Calculated properties

compound & system & method & remark & result \\
\hline
amorphous In-Ga-Zn oxide (In:Ga:Zn = 1:3:2) & Ga atom (bonded to 4 O; 3.81 Å from the defect) at an O vacancy holding one H (charge -1; as H on metal; the missing O was bonded to 2 Ga and 1 Zn; nearest metals Ga at 1.6 Å, Zn at 1.7 Å, Ga at 1.9 Å, Ga at 2.9 Å and Zn at 3.4 Å) & HSE06 on r²SCAN geometries & such values missed their lab check; a learned potential made the glass; it may ionize in a larger cell; metals trap two of the electrons, and in HSE06 such forms are almost never as stable as charge +1 & gallium-71 quadrupolar coupling C_Q -18.1 MHz \\
amorphous multicomponent oxide with In, Ga and Zn cations in a mole ratio of 1:3:6 & Ga atom (bonded to 4 O; 2.59 Å from the defect) at interstitial H (charge +1; as a hydroxyl; nearest metals Zn at 2.4 Å, Zn at 2.4 Å, Zn at 2.5 Å, Ga at 2.6 Å and Zn at 2.6 Å) & HSE06 on r²SCAN geometries & such values missed their lab check; a learned potential made the glass; the sign means little, as η is near 1 & gallium-71 quadrupolar coupling C_Q 11.1 MHz \\
amorphous Ga-Zn oxide (Ga:Zn = 5:1) & Ga atom (bonded to 4 O at 1.80 to 1.89 Å) (the higher in coupling of 2 such), defect-free, quenched sample 4 & LAK on r²SCAN geometries & such values missed their lab check; a learned potential made the glass & gallium-71 quadrupolar coupling C_Q 17.1 MHz \\
amorphous In-Ga-Zn oxide (In:Ga:Zn = 2:1:3) & Ga atom (bonded to 4 O; 2.60 Å from the defect) at an O vacancy holding two H (charge +2; as one H on metal and a hydroxyl; the missing O was bonded to 1 Ga and 3 Zn; nearest metals Zn at 1.9 Å, Zn at 2.0 Å, Zn at 2.3 Å, Ga at 3.1 Å and Zn at 3.4 Å) & r²SCAN & such values missed their lab check; a learned potential made the glass & gallium-71 quadrupolar coupling C_Q -11.1 MHz; asymmetry parameter η of the electric field gradient tensor 0.52 \\
amorphous Ga$_2$O$_3$ & Ga atom (bonded to 4 O; 3.00 Å from the defect) at interstitial H (charge +1; as a hydroxyl; nearest metals Ga at 2.3 Å, Ga at 2.4 Å, Ga at 2.7 Å, Ga at 2.7 Å and Ga at 3.0 Å) & LAK on r²SCAN geometries & such values missed their lab check; a learned potential made the glass & gallium-71 quadrupolar coupling C_Q 14.5 MHz \\
amorphous In-Ga oxide (In:Ga = 1:2) & Ga atom (bonded to 4 O; 3.72 Å from the defect) at interstitial H (charge -1; as H on metal; nearest metals Ga at 1.8 Å, In at 2.1 Å, In at 2.4 Å, In at 3.3 Å and Ga at 3.5 Å) & HSE06 on r²SCAN geometries & such values missed their lab check; a learned potential made the glass; usually not the lowest form at this charge; includes a lasting rearrangement of the glass & gallium-71 quadrupolar coupling C_Q 23.7 MHz \\
a-Ga-Zn-O (cation ratio Ga:Zn = 2:1) & Ga atom (bonded to 5 O; 2.44 Å from the defect) at interstitial H (charge +1; as a hydroxyl; nearest metals Zn at 2.3 Å, Ga at 2.4 Å, Zn at 2.8 Å, Ga at 3.0 Å and Ga at 3.1 Å) & r²SCAN & such values missed their lab check; a learned potential made the glass & gallium-71 quadrupolar coupling C_Q -11.0 MHz; asymmetry parameter η of the electric field gradient tensor 0.58 \\
amorphous multicomponent oxide with In, Ga and Zn cations in a mole ratio of 2:3:1 & Ga atom (neighbours O at 1.76, 1.76 and 1.79 Å; nearest metal Zn at 2.90 Å; 2.37 Å from the defect) at an O vacancy (charge +2; the missing O was bonded to 2 In and 2 Ga; nearest metals Ga at 2.4 Å, In at 2.5 Å, Ga at 2.6 Å, In at 2.9 Å and In at 3.6 Å) & LAK on r²SCAN geometries & such values missed their lab check; a learned potential made the glass & gallium-71 quadrupolar coupling C_Q 65.0 MHz; asymmetry parameter η of the electric field gradient tensor 0.06 \\